First-principles data

the gas-phase reaction TaF5(PH3) → TaF5 + PH3 was studied in PBE0-D3(BJ), where its r(Ta-P), leaving ligand, reactant geometry equals 2.791 angstrom, its Wiberg-Mayer bond order to the leaving group (total) equals 0.39, its reciprocal of the compliance constant of the bond that breaks equals 63 N/m, its atoms-in-molecules (AIM) charge on the leaving ligand in the reactant equals 0.16 e and its bond snapping energy (electronic, unrelaxed fragments) equals 100 kJ mol⁻¹.